formula & space group & case & functional & remark & result \\
\hline
CuPt-ordered In$_2$PAs & #160 & ε$_{biax}$ = +2% in the (0001) plane & GW (G0W0 from PBE) & doubtful: the step to a band edge, which was taken from another method's bands, may not hold here & calculated energy band gap 0.00 eV \\
LaYNi$_2$O$_6$ (lanthanum yttrium nickel oxide) & #123 & - & GGA-PBE & - & E$_f$ -2.06 eV atom⁻¹ \\
Sr$_2$ZrSnO$_6$ (strontium zirconium tin oxide) & #87 & - & GGA-PBEsol & - & average electron effective mass 0.51 m0 \\
HfVO$_4$ (hafnium vanadium oxide) & #4 & - & CHGNet 0.3.0 (machine-learned potential) & doubtful: it relaxed to a cell whose proportions differ from the given one's by over 8%; without LO-TO splitting & highest-frequency Γ mode without LO–TO splitting 695 cm-1 \\
intermetallic Ag$_5$AuSn$_2$ & #38 & - & SevenNet-0 (machine-learned potential) & - & bulk modulus K 74 GPa \\
AuIn2 & Fm-3m & -1% biaxial strain in the (001) plane & rSCAN & - & electronic density of states near the Fermi level (within about 0.2 eV) 0.322 states/eV per atom; average electron speed at the Fermi level 12.14 10⁵ m/s \\
intermetallic CuGaCd & #47 & - & GGA-PBEsol & - & electronic density of states near the Fermi level (within about 0.2 eV) 0.311 states/eV per atom; average electron speed at the Fermi level 10.47 10⁵ m/s \\
PbSi2CGe2 & P3m1 & - & r2SCAN+rVV10 & doubtful: it includes the strain energy of another functional's geometry & E$_f$ 0.32 eV atom⁻¹ \\